Compound; Case; Theory; Remark; Isotropic ¹⁷O hyperfine coupling a [MHz]; Axial ¹⁷O hyperfine coupling b (A∥ = a + 2b) [MHz]; Quadrupole coupling eQVzz/h of ¹⁷O [MHz]; Net spin on the atom (in its Voronoi cell) [electrons]
ferroelectric orthorhombic HfO2; La on the Hf site, charge +1, spin 1, about C1 symmetry, nucleus: O with 2 Hf at 2.02 to 2.13 Å, 1 O at 2.29 Å and 1 La at 2.49 Å, 2.29 Å from the atom with the most spin; DD-PBE0 on HSE06 geometries; "a lower, rearranged state exists; the defect's images may have set the spin's place; the electron may be partly the host's own"; -21.6; -30.1; -6.03; 0.372